DFT results

With r²SCAN, we obtain for Zn11CuTi (space group C2/m) a N(E_F) of 0.23 per eV per atom.
Calculations on Ba6P2NS (space group P21/c) with r2SCAN+rVV10 yield a N(E_F) of 0.27 per eV per atom.
With r²SCAN, we obtain for Al4ZnNi (space group I41/amd) a N(E_F) of 0.30 per eV per atom.
Calculations on Sc2AuAlC (space group P4/mmm) with r²SCAN yield a N(E_F) of 0.53 per eV per atom.
With r²SCAN, we obtain for CuV2Sb3 (space group P-4m2) a N(E_F) of 0.23 per eV per atom.
With r²SCAN, we obtain for Mn5GaS8 (space group F-43m) a N(E_F) of 0.41 per eV per atom.
Calculations on Au2Pd6Ti (space group C2/m) with r²SCAN yield a N(E_F) of 0.41 per eV per atom.
Calculations on Y8AsTe4S3 (space group R-3m) with r2SCAN+rVV10 yield a N(E_F) of 0.27 per eV per atom.